Computed values

PdTa<sub>6</sub>V<sub>2</sub> (No. 71) by vdW-DF2 (remark: doubtful: it includes the strain energy of another functional's geometry) => energy of mixing from Ta8Pd and V8Pd in the I4/mmm structure 16.81 meV/atom